Simulation summary

According to r²SCAN+U+rVV10, triclinic LaVF<sub>7</sub> (space group No. 2) has a density ρ of 4.52 g/cm^3 and a formation energy with respect to competing phases of 6 meV atom⁻¹. At the r²SCAN level, orthorhombic Hf<sub>2</sub>Mn<sub>4</sub>InGa<sub>2</sub>C<sub>3</sub> (space group No. 63) shows a density ρ of 8.99 g/cm^3, a formation energy with respect to competing phases of 136 meV atom⁻¹, an atomization energy per atom of 5.05 eV per atom and a total DOS at the Fermi energy of 0.34 per eV per atom. At the r²SCAN+rVV10 level, trigonal Au<sub>4</sub>MoTe<sub>4</sub> (space group No. 147) shows a density ρ of 9.14 g/cm^3, a formation energy with respect to competing phases of 173 meV atom⁻¹, an atomization energy per atom of 3.44 eV per atom and a total DOS at the Fermi energy of 0.05 per eV per atom. According to r²SCAN, hexagonal Mn<sub>2</sub>B<sub>5</sub> (space group No. 194) has a density ρ of 5.24 g/cm^3, a formation energy with respect to competing phases of 95 meV atom⁻¹, an atomization energy per atom of 5.55 eV per atom and a total DOS at the Fermi energy of 0.19 per eV per atom. As measured, GaSe (hexagonal) has a density of 5.03 g/cm³ (300 K). At the vdW-DF-cx level, monoclinic GaSe (gallium selenide) (space group No. 5) shows a density ρ of 5.04 g/cm^3. According to r²SCAN, RaAg2Au4 (space group C2/m) has a density ρ of 12.38 g/cm^3, a formation energy with respect to competing phases of 73 meV atom⁻¹, an atomization energy per atom of 3.28 eV per atom and a total DOS at the Fermi energy of 0.31 per eV per atom. According to r²SCAN, monoclinic PdZrO<sub>3</sub> (space group No. 4) has a density ρ of 6.92 g/cm^3, a formation energy with respect to competing phases of 68 meV atom⁻¹ and an atomization energy per atom of 6.07 eV per atom. According to r²SCAN+U, monoclinic Mo<sub>2</sub>O<sub>5</sub> (molybdenum pentoxide) (space group No. 15) has a density ρ of 4.26 g/cm^3.